DFT results

Compound & Functional & Remark & Result \\
\hline
rhombohedral TlBiTe$_2$(10$\bar{1}$4) deposited on orthorhombic MgB$_4$(101) & r²SCAN+rVV10 & - & work of separation 1.74 J/m²; shortest distance across 2.29 Å; interface dipole 0.752 eV \\
hexagonal WC(10$\bar{1}$0) deposited on tetragonal Hf$_2$Si(001) & r²SCAN+rVV10 & - & work of separation 5.13 J/m²; shortest distance across 2.24 Å; contact potential 1.04 eV \\
Fd-3m HfW2(100) on P63mc BeO(10-10), fit 3 & r²SCAN+rVV10 & this method failed a lab check: work of separation & work of separation 1.40 J/m² \\
tetragonal WSi$_2$(001) deposited on cubic CdTe(100) & r²SCAN+rVV10 & this method failed a lab check: work of separation & work of separation 0.934 J/m² \\
orthorhombic Ag$_2$O$_3$(010) deposited on trigonal MgCl$_2$(0001) & r²SCAN+rVV10 & - & work of separation 0.296 J/m²; shortest distance across 2.87 Å; interface dipole 0.546 eV \\
tetragonal Zr$_3$Ge(110) deposited on rutile-type IrO$_2$(100) & r²SCAN+rVV10 & - & work of separation 7.13 J/m²; shortest distance across 2.00 Å; contact potential -2.42 eV \\
rhombohedral CrBr$_3$(0001) deposited on hexagonal ZnO(0001)B, lattice match 2 & r²SCAN+rVV10 & - & work of separation 0.524 J/m²; shortest distance across 2.47 Å \\
body-centered cubic Na(110) deposited on anti-ThCr2Si2-type La$_2$BiO$_2$(101) & r²SCAN+rVV10 & - & work of separation 1.06 J/m²; shortest distance across 2.21 Å; contact potential -0.241 eV \\
F-43m SiGe(110) on F-43m HoAuSn(110), fit 2 & r²SCAN+rVV10 & - & work of separation 1.99 J/m²; shortest distance across 2.44 Å; interface dipole 0.780 eV \\
orthorhombic FeSe$_2$(101) deposited on cubic RbMnF$_3$(100) & r²SCAN+rVV10 & - & work of separation 0.655 J/m²; shortest distance across 2.65 Å; interface dipole -0.221 eV \\
tetragonal Ga$_2$AsP(001) [zincblende (100)] deposited on orthorhombic SrSnO$_3$(010), lattice match 3 & r²SCAN+rVV10 & - & work of separation 1.69 J/m²; shortest distance across 1.83 Å; interface dipole -0.250 eV \\
hexagonal Nb$_2$AlC(0001) deposited on cubic NiAl(111) & r²SCAN+rVV10 & - & work of separation 4.49 J/m²; shortest distance across 2.39 Å; contact potential 0.449 eV \\
cementite-type Cr$_3$C(011) deposited on B2 NdHg(110) & r²SCAN+rVV10 & - & work of separation 3.19 J/m²; shortest distance across 2.75 Å; contact potential 1.27 eV \\
palmierite-type Ba$_3$V$_2$O$_8$(0001) deposited on trigonal SrMg$_2$As$_2$(0001) & r²SCAN+rVV10 & - & work of separation 0.648 J/m²; shortest distance across 2.00 Å; interface dipole -2.34 eV \\
tetragonal HgCdTe$_2$(001) [zincblende (100)] deposited on monoclinic Y$_2$SiO$_5$(10$\bar{1}$) & r²SCAN+rVV10 & - & work of separation 0.434 J/m²; shortest distance across 2.53 Å; interface dipole -0.576 eV \\
P6/mmm LaCu2(10-10) on Fm-3m Cu(111), fit 2 & r²SCAN+rVV10 & - & work of separation 2.93 J/m²; shortest distance across 2.34 Å; contact potential -1.17 eV \\